{"compound": "Cu2KRb2Cl7", "space_group": "I4/mmm", "method": "r2SCAN+U+rVV10", "Cl 3p electron count per atom (filled states)": 5.6, "Cl 3p-band center vs. EF (occupied states) [eV]": -2.28}